Simulation summary

r2SCAN+rVV10 with HSE06 band edges run on R-3c LaCuO3(10-14) on F-43m YNiSb(110) (remark: this method failed a lab check: a barrier's change between two metals on one substrate) finished: electron barrier height = 0.39 eV, hole barrier height = 0.01 eV
r2SCAN with HSE06 band edges run on film of Pt₅Ga₃ on 4H-SiC(000-1) (remark: this method failed its lab check) finished: electron barrier height = 1.00 eV, hole barrier height = 2.14 eV
r2SCAN with HSE06 band edges run on film of PtZn on Ge(100) (remark: this method failed its lab check) finished: electron barrier height = 0.53 eV, hole barrier height = 0.12 eV
r2SCAN+rVV10 with HSE06 band edges run on Cu(111) (Fm-3m) on SnSe(010) (Cmcm) (remark: this method failed a lab check: a barrier's change between two metals on one substrate) finished: electron barrier height = 0.24 eV, hole barrier height = 0.25 eV
r2SCAN with HSE06 band edges run on film of CoSi₂ on Si(111), with interfacial Te (remark: this method failed its lab check) finished: electron barrier height = 0.17 eV, hole barrier height = 0.95 eV
r2SCAN+rVV10 with HSE06 band edges run on CoSn₂(101) (I4/mcm) on InAs(110) (F-43m) (remark: this method failed a lab check: a barrier's change between two metals on one substrate) finished: electron barrier height = -0.45 eV, hole barrier height = 0.74 eV
r2SCAN+rVV10 with HSE06 band edges run on WP₂(010) (Cmc2₁) on Zr₃N₄(101) (Pnma) (remark: this method failed a lab check: a barrier's change between two metals on one substrate) finished: electron barrier height = 0.97 eV, hole barrier height = 0.98 eV
r2SCAN+rVV10 with HSE06 band edges run on Pnma SrRuO3(101) on Fd-3m La2Sn2O7(100) (remark: this method failed a lab check: a barrier's change between two metals on one substrate) finished: electron barrier height = 1.66 eV, hole barrier height = 2.78 eV
r2SCAN with HSE06 band edges run on film of RhAs on GaAs(110) (remark: this method failed its lab check) finished: electron barrier height = 0.58 eV, hole barrier height = 0.65 eV
r2SCAN with HSE06 band edges run on film of NiAs on InAlAs₂(110) (remark: this method failed a lab check: a barrier's change between two contacts on one III–V crystal; this method failed a lab check: a barrier's change between two nitrides or other such compounds on Si or Ge) finished: electron barrier height = 0.47 eV, hole barrier height = 0.89 eV
r2SCAN+rVV10 with HSE06 band edges run on CoAl(110)/MgF₂(100) interface finished: electron barrier height = 2.94 eV
r2SCAN+rVV10 with HSE06 band edges run on CuAu(101)/PbF₂(111) interface finished: electron barrier height = 2.51 eV
r2SCAN+rVV10 with HSE06 band edges run on PtSi(100) (Pnma) on PtP₂(100) (Pa-3) (remark: this method failed a lab check: a barrier's change between two metals on one substrate) finished: electron barrier height = 0.98 eV, hole barrier height = 0.78 eV
r2SCAN with HSE06 band edges run on RhSn on Si(111) (remark: this method failed its lab check) finished: electron barrier height = 0.70 eV, hole barrier height = 0.42 eV
hybrid DFT (HSE06) run on Te segregated on the Si site at the C49-TiSi₂(131)/Si(111) contact interface, 2D concentration of 1.3×10¹⁴ atoms per cm² (remark: an idealized interface; the same calculation in r2SCAN failed its lab check) finished: electron Schottky barrier height = 0.42 eV, hole Schottky barrier height = 0.73 eV
r2SCAN+rVV10 with HSE06 band edges run on Fm-3m VH2(111) on Fm-3m HfO2(111) (remark: this method failed a lab check: a barrier's change between two metals on one substrate) finished: electron barrier height = 1.61 eV, hole barrier height = 3.82 eV